DFT results

When Mg3AsP in P3m1 (1 + 1 superlattice) is calculated with PBEsol, the transverse speed of sound in a polycrystal is 3.009 km/s and the elastic Debye temperature is 368.3 K. We ran LDA on a sheet of InSe (two layers, turned 180°, Se over In) and found that its calculated band gap is 0.90 eV.